Calculated properties

formula; symmetry; theory; elastic constant C44 [GPa]; Poisson's ratio (Hill average); Vickers hardness (empirical estimate) [GPa]; longitudinal speed of sound in a polycrystal [km/s]; transverse speed of sound in a polycrystal [km/s]; elastic Debye temperature [K]
Al2SbAs; R-3m; SOGGA; 23.07; 0.298; 4.085; 4.899; 2.629; 292.9